Task: estimate the MACE-MPA-0 (machine-learned potential) result for tetragonal Ce2MnIr4As3 (space group No. 115) (remark: not the ground state).
Answer: E_form -0.70 eV/atom

Q: What does PET-OMat-S (machine-learned potential) give for monoclinic Sc6Te2S (space group No. 12)?
A: The bulk modulus B0 is 73 GPa.

Q: What does optB88-vdW give for trigonal Fe6CN2 (space group No. 162) (under an applied pressure of 20 GPa)?
A: The magnetic moment is 0.69 μ_B/atom.

Q: What does optPBE-vdW give for monoclinic WPS5 (space group No. 15) (remark: doubtful: it includes the strain energy of another functional's geometry)?
A: The E_form is -0.32 eV/atom.

Task: estimate the SevenNet-l3i5+D3(BJ) (machine-learned potential) result for trigonal TiS2O6 (space group No. 164).
Answer: V/N 13.9 Å^3/atom

Q: What does GFN1-xTB (tight binding) give for Pb5SSe2Te2 (space group R-3m) (R-3m order with 43% unlike pairs)?
A: The V/N is 26.9 Å^3/atom.

Q: What does DFT (PBEsol) give for orthorhombic RuPd4IrSi3 (space group No. 38) (remark: without LO-TO splitting)?
A: The highest phonon wavenumber at q = 0 (without LO–TO splitting) is 414 cm^-1.

Q: What does MACE-MPA-0+D3(BJ) (machine-learned potential) give for rhombohedral Al6MoO12 (space group No. 148)?
A: The bulk modulus B0 is 222 GPa.

Q: What does DFT (PBEsol) give for rhombohedral Ag6AsPS6 (space group No. 146)?
A: The cell parameter a is 10.57 Å, the length of lattice vector c is 8.811 Å, the ρ is 5.523 g/cm3 and the average distance from each atom to its closest neighbor is 2.310 Å.

Task: estimate the DFT (PBEsol) result for tetragonal Nb8Ta (space group No. 139) (same cell size and shape as V8Ta).
Answer: density of states within about 0.2 eV of the Fermi energy 1.039 states/eV per atom

Q: What does r2SCAN meta-GGA give for tetragonal Pb5Ge3O8 (space group No. 107)?
A: The ρ is 8.071 g/cm3, the average distance from each atom to its closest neighbor is 2.116 Å, the cell parameter a is 7.621 Å, the length of lattice vector c is 9.792 Å and the ⟨d⟩ from the Ge site to its 4 NNs is 2.056 Å.

Q: What does MACE-MPA-0 (machine-learned potential) give for monoclinic Fe2Pt3Co2 (space group No. 12)?
A: The bulk modulus B0 is 214 GPa.